First-principles data

Crystal  Space group  System  Theory  Result
TiAuZnGa  Pmmm  Ag_Zn center, 1 of 8 replaced  PBEsol  density of states within about 0.4 eV of the Fermi level 0.626 states/eV per atom
MoIr6Rh  P-6m2  neutral V_Ir center (site 2 of 2), 24-atom host supercell  optB88-vdW  density of states within about 0.4 eV of the Fermi level 0.985 states/eV per atom
ordered Ta0.5Nb0.5Mo3  P4/mmm  Cr_Nb center, 1 of 4 replaced  HSEsol  density of states within about 0.4 eV of the Fermi level 0.397 states/eV per atom
L12 PuAl3  -  neutral V_Pu center, 32-atom host supercell  LDA  density of states within about 0.4 eV of the Fermi level 1.038 states/eV per atom; spin polarisation near the Fermi level -6.95 %; net spin moment of the cell 4.033 μB; largest spin moment on one atom 4.806 μB